DFT results

formula; symmetry; theory; remark; ΔH_f [eV atom⁻¹]; observed
MgCu; Cmcm; MS0; -; -0.08; -
LiBO2; I-42d; SOGGA; -; -2.45; LiBO2 (monoclinic, P21/c): formation enthalpy -1018 kJ/mol
Ba2CrNbS5O; I4mm; LDA; "not the ground state; doubtful: it includes the strain energy of another functional's geometry"; -1.78; -
HfPbO4; Pmmm; r²SCAN; -; -2.35; -
Ta2Mn3Be; R-3m; r2SCAN+rVV10; doubtful: it includes the strain energy of another functional's geometry; -0.06; -
Hg2Pb2AsP2Sb; C2; LDA; doubtful: it includes the strain energy of another functional's geometry; 0.20; -
antiperovskite Sc3InN; Pm-3m; MACE-MPA-0 (machine-learned potential); -; -1.15; -
Mg2LaTaO6; R-3; LDA; doubtful: it includes the strain energy of another functional's geometry; -3.27; -
Be2F3I; Cm; vdW-DF3-opt1; -; -2.59; -
La2AgAu; R-3m; PBEsol; -; -0.32; -
Mg2CdZnS4; Cm; MACE-MPA-0 (machine-learned potential); -; -1.07; -
Sn2Cd2Se3Te; Pm; SevenNet-l3i5 (machine-learned potential); doubtful: it relaxed to a cell whose proportions differ from the given one's by over 8%; -0.38; -
CdGa4P4Se; R3m; WC; doubtful: it includes the strain energy of another functional's geometry; -0.40; -
Fe3PbGe2; P-6m2; AM05; doubtful: it includes the strain energy of another functional's geometry; 0.13; -
AuRhS2; R-3m; r²SCAN; -; -0.51; -
In2Ga3AsBi4; R3m; r²SCAN; -; -0.05; -
LaSc2In3Te6; Cm; TM; doubtful: it includes the strain energy of another functional's geometry; -0.86; -
GeSi4C4Sn; I-4; mBEEF; -; 0.14; -
Hg5ZnS2Te4; P3m1; PBEsol; -; -0.19; -
Hf2Sn2Te3S5; P1; HSE06+D3(BJ); doubtful: it includes the strain energy of another functional's geometry; -0.91; -
SnPtO4; P2/m; LAK; doubtful: it includes the strain energy of another functional's geometry; -1.37; -
BaAuCuZn; R3m; r²SCAN; -; -0.38; -
Al3PSb2; P3m1; LAK; -; -0.31; -
TiMo2Pt; P42/mmc; SCAN+rVV10; doubtful: it includes the strain energy of another functional's geometry; -0.46; -